O interstitial in amorphous InGaZnO4 (cooling rate 270 K/ps) (at a site where it rests at charge 0 as a peroxide ion, with O bonded to In at 2.16 Å, In at 2.19 Å, Zn at 2.37 Å, and O bonded to Zn at 1.96 Å, Zn at 2.06 Å) was studied in HSE06 (relaxed in HSE06) (remark: a learned potential made the glass; not checked against measurements, and a related check on crystals missed; the RPA puts such levels lower in energy; one site in one model), where its (−2/0) charge transition level below the CBM equals 0.93 eV.
N_O in amorphous In-Ga-Zn-O (In:Ga:Zn = 2:1:1) (mean value over the sites) was studied in DFT-r2SCAN (remark: a learned potential made the glass; not checked against measurements, and a related check on crystals missed; the RPA puts such levels lower in energy), where its (−1/+1) charge transition level below the CBM equals 0.59 eV.